Calculated properties

formula & space group & functional & remark & highest optical phonon frequency at Γ [cm-1] \\
\hline
Zr-Ir-Rh-Ga compound Zr3Ir2RhGa3 & P-62m & PET-OMat-S (machine-learned potential) & without LO-TO splitting & 235 \\
Fe2PtNi & R-3m & DFT-PBEsol & without LO-TO splitting & 267 \\
CuIn2Se3Cl & Cm & SevenNet-l3i5 (machine-learned potential) & without LO-TO splitting & 255 \\
Nb-Pt-Pd compound NbPt4Pd2 & C2/m & DFT-PBEsol & without LO-TO splitting & 200 \\
InGa3N3As & Cm & MACE-MPA-0 (machine-learned potential) & without LO-TO splitting & 480 \\
Au-Ag compound Au4Ag3 & Immm & EAM (force field) & without LO-TO splitting & 159 \\
calcium lanthanum selenide (CaLaSe2) & I4_1/amd & DFT-PBEsol & without LO-TO splitting & 206 \\
Co4Ga3Ge & P4/mmm & DFT-r2SCAN & doubtful; without LO-TO splitting & 252 \\